r²SCAN predicts that Zr5Ir6In (space group Immm, orthorhombic) has a Zr 4d electron count per atom (filled states) of 2.9, a normalized first moment of the occupied Zr 4d projected density of states about EF of -3.21 eV, an Ir 5d electron count per atom (filled states) of 8.0, a normalized first moment of the occupied Ir 5d projected density of states about EF of -3.23 eV, an In 5s electron count per atom (filled states) of 1.2 and a normalized first moment of the occupied In 5s projected density of states about EF of -6.97 eV.
r2SCAN+U gives CaNi2O4 (space group P-1) an average net Bader charge per Ca atom of 1.59 e, an average net Bader charge per Ni atom of 1.43 e and an average net Bader charge per O atom of -1.11 e.
r²SCAN predicts that TmRuSi (space group Pnma) has an elastic stiffness constant C11 of 243 GPa, an elastic stiffness constant C12 of 97.1 GPa, an elastic stiffness constant C13 of 96.6 GPa, an elastic stiffness constant C22 of 225 GPa, an elastic stiffness constant C23 of 139 GPa and an elastic stiffness constant C33 of 202 GPa.
r2SCAN+U predicts that CoReF6 (space group R-3, rhombohedral) has a Curie temperature TC of 118 K, a mean-field ordering temperature of 164 K, a Curie–Weiss temperature of -169 K and a magnon bandwidth W of 29 meV.
r2SCAN+rVV10 gives Bi2Sn2Te5 (space group P-3m1, trigonal) an elastic stiffness constant C11 of 68.1 GPa, an elastic stiffness constant C12 of 21.6 GPa, an elastic stiffness constant C13 of 19.6 GPa, an elastic stiffness constant C33 of 32.9 GPa, an elastic stiffness constant C44 of 23.4 GPa and an elastic stiffness constant C14 of -12.4 GPa.
r²SCAN predicts that Ba2Pd2In (space group Cmmm, orthorhombic) has a bulk elastic modulus of 42 GPa.
r²SCAN predicts that Ag4Au3Ge (space group Immm, orthorhombic) has an avg. Im ε_inter for λ from 800 to 2500 nm of 39.
r²SCAN predicts that Ti5Sn (space group P-62m) has an unscreened free-electron (Drude) plasma energy of 2.71 eV, a lowest of the three principal unscreened plasma energies of 2.20 eV, a lowest plasmon energy of 17.18 eV, a −Re(ε)/Im(ε) at a wavelength of 633 nm of 0.08, an opaque-surface solar absorptance α_sol of 41 % and a VLT (10 nm film) of 19 %.
r2SCAN+U gives Sr2CoHfO6 (space group Fm-3m, cubic) an absolute value of eQV_zz/h at the cobalt nucleus of 144 MHz, a maximum cobalt nuclear quadrupole resonance (NQR) frequency of 30.8 MHz, an EFG tensor eigenvalue Vzz for Hf of -0.106 ×10²¹ V/m², a (Vxx − Vyy)/Vzz at the Hf site of 0.45, an absolute value of eQV_zz/h at the hafnium nucleus of 8.65 MHz and a maximum hafnium nuclear quadrupole resonance (NQR) frequency of 1.81 MHz.
r2SCAN+U predicts that Mn7FeO10Cl3 (space group Fm-3m, cubic) has a hull distance of 0.0 meV atom⁻¹ and a density of 4.13 g/cm³.
r²SCAN predicts that La2AgZn3Al4 (space group P-4m2) has an average net Bader charge per La atom of 1.43 e, an average net Bader charge per Ag atom of -1.47 e, an average net Bader charge per Zn atom of -1.32 e and an average net Bader charge per Al atom of 0.65 e.
r2SCAN+rVV10 predicts that TaNi2Te2Se (space group P21/m, monoclinic) has an unscreened free-electron (Drude) plasma energy of 1.79 eV, a lowest of the three principal unscreened plasma energies of 1.08 eV, a lowest plasmon energy of 18.65 eV, an opaque-surface solar absorptance α_sol of 60 %, a VLT (10 nm film) of 33 % and an energy width ΔE of the hyperbolic window of 0.00 eV.
r²SCAN gives CaFeSn3 (space group I4mm, tetragonal) an interband contribution to ε2 at 3 eV of 13 and an interband contribution to ε2 at 5 eV of 7.0.
r²SCAN gives Pd8PtAl2 (space group C2/m, monoclinic) a volume of 14.7 Å³ per atom.
r²SCAN predicts that Y6RhPd2 (space group P21/c, monoclinic) has an Y–Rh nearest-neighbor distance of 2.69 Å and an Y–Pd nearest-neighbor distance of 2.86 Å.
r2SCAN+rVV10 predicts that Na2CuHgBr6 (space group P1, triclinic) has an electron DOS effective mass of 9.8 mₑ, a conduction band effective density of states Nc at 300 K of 7.7e+20 per cm³, an energy difference from the first conduction band to the next with the same spin of 1.27 eV, a hole effective mass of 8.0 mₑ, a density of states effective mass of holes of 7.7 mₑ and a Nv at 300 K of 5.4e+20 per cm³.
r²SCAN predicts that LuFe4Al8 (space group I4/mmm) has a smallest iron–iron separation d_min of 2.49 Å, a Fe–Al nearest-neighbor distance of 2.51 Å and a Lu–Al nearest-neighbor distance of 2.94 Å.
r²SCAN gives La3Pt4Ga2 (space group C2/m, monoclinic) a density of states at the Fermi level of 0.79 per eV per atom.
r²SCAN gives Zn17Ga2 (space group R-3m, rhombohedral) an average net Bader charge per Zn atom of -0.02 e and an average net Bader charge per Ga atom of 0.14 e.
r2SCAN+rVV10 shifted to the HSE06 gap predicts that GeIr2Se5 (space group P2/m) has a calculated absorption edge offset above Eg of 0.26 eV, a direct optical absorption onset E_onset at 10 μm⁻¹ of 2.27 eV, a direct-transition absorption coefficient α(589 nm) of 7.2 per μm and an ideal solar cell efficiency η (thickness L = 0.5 μm, direct absorption) of 23.8 %.
r2SCAN+rVV10 predicts that C9H9ClCuN5 (space group P-1) has a Cu 3d electron count per atom (filled states) of 9.6, a band center ε_3d − E_VBM of occupied Cu states of -0.90 eV, a C 2p electron count per atom (filled states) of 2.8, a band center ε_2p − E_VBM of occupied C states of -5.40 eV, a N 2p electron count per atom (filled states) of 3.1 and a band center ε_2p − E_VBM of occupied N states of -4.76 eV.
r2SCAN+U+rVV10 predicts that NaTl2MnBr5 (space group Cmc21, orthorhombic) has a total magnetic moment per atom of 0.00 μ_B/atom.
r²SCAN gives CuGe2As3 (space group Cc) a normalized first moment of the occupied As 4s projected density of states about EF of -11.69 eV, an As 4p electron count per atom (filled states) of 3.6 and a normalized first moment of the occupied As 4p projected density of states about EF of -3.96 eV.
r²SCAN predicts that Mo3Cr5 (space group Cmmm, orthorhombic) has a Mo 4d projected DOS at the Fermi level (states/eV per Mo atom) of 0.24 and a Cr 3d projected DOS at the Fermi level (states/eV per Cr atom) of 0.11.
r²SCAN gives Sc3SiN (space group Pm-3m, cubic) an unscreened free-electron (Drude) plasma energy of 4.10 eV, a lowest plasmon energy of 14.48 eV, a −Re(ε)/Im(ε) at a wavelength of 633 nm of 0.21, an opaque-surface solar absorptance α_sol of 52 %, a VLT (10 nm film) of 50 % and an avg. Im ε_inter for λ from 800 to 2500 nm of 16.
r2SCAN+rVV10 gives antifluorite dipotassium telluride a K 3p electron count per atom (filled states) of 6.0, a band center ε_3p − E_VBM of occupied K states of -13.37 eV, a Te 5s electron count per atom (filled states) of 1.8, a band center ε_5s − E_VBM of occupied Te states of -8.65 eV, a Te 5p electron count per atom (filled states) of 5.4 and a band center ε_5p − E_VBM of occupied Te states of -0.21 eV.
r²SCAN predicts that Nd2(HPO3)3·H2O (space group P21/c, monoclinic) has an average net Bader charge per Nd atom of 2.37 e, an average net Bader charge per H atom of -0.10 e, an average net Bader charge per P atom of 3.67 e and an average net Bader charge per O atom of -1.53 e.
r2SCAN+rVV10 predicts that SrSe2 (space group C2/c, monoclinic) has an electron effective mass of 0.22 mₑ.
r²SCAN gives Sc4Au3Sn (space group R-3m, rhombohedral) a reflectivity (450 nm) of 43 %, a reflectivity (550 nm) of 38 %, a reflectivity (633 nm) of 37 % and a reflectivity (650 nm) of 38 %.
r²SCAN gives ZnGe2F6 (space group C2/c, monoclinic) a Zn 3d electron count per atom (filled states) of 10, a band center ε_3d − E_VBM of occupied Zn states of -4.05 eV, a Ge 4s electron count per atom (filled states) of 1.7, a band center ε_4s − E_VBM of occupied Ge states of -3.72 eV, a Ge 4p electron count per atom (filled states) of 0.9 and a band center ε_4p − E_VBM of occupied Ge states of -3.46 eV.
r²SCAN gives FeRh4Al3 (space group P4/mmm) an elastic stiffness constant C11 of 372 GPa, an elastic stiffness constant C12 of 126 GPa, an elastic stiffness constant C13 of 150 GPa, an elastic stiffness constant C33 of 347 GPa, an elastic stiffness constant C44 of 124 GPa and an elastic stiffness constant C66 of 95.9 GPa.
r²SCAN predicts that Zr4C2SbSe (space group P-6m2, hexagonal) has a bulk elastic modulus of 151 GPa.